{"formula": "luzonite (Cu3AsS4)", "case": "Ga-for-Cu substitution (Ga_Cu) (site 1 of 2), substitution level 1/12", "xc": "PBEsol", "energy of substitution [eV]": -0.21}
{"formula": "MoTi4C5", "sg": "#166", "case": "W-for-Ti substitution (W_Ti) (site 1 of 2), substitution level 1/16", "xc": "OFR2", "remark": "doubtful: it includes the strain energy of another functional's geometry", "energy of substitution [eV]": 1.46}